amorphous oxide with a metal composition of In:Ga:Zn = 2:1:3, Zn atom (with a share of the trapped electrons; neighbours O at 2.00, 2.02 and 2.09 Å; nearest metal In at 2.70 Å; 4.98 Å from the defect) at interstitial H (charge -1; as a hydroxyl; nearest metals Zn at 2.5 Å, Zn at 2.5 Å, In at 2.7 Å, Ga at 2.7 Å and Zn at 3.2 Å) by r2SCAN (remark: a learned potential made the glass; it may ionize in a larger cell; metals trap two of the electrons, and in HSE06 such forms are almost never as stable as charge +1) => additional s electron count in the atom's sphere compared with its defect-free value 0.06
non-crystalline Ga-Zn oxide of metal composition Ga:Zn = 2:1, Ga atom (with a share of the trapped electrons; neighbours O at 1.89, 1.91 and 1.94 Å; nearest metal Ga at 2.72 Å; 1.71 Å from the defect) at an O vacancy (charge 0; the missing O was bonded to 2 Ga and 1 Zn; nearest metals Ga at 1.5 Å, Ga at 1.7 Å, Zn at 2.6 Å, Zn at 3.2 Å and Ga at 3.6 Å) by r2SCAN (remark: a learned potential made the glass) => additional s electron count in the atom's sphere compared with its defect-free value 0.09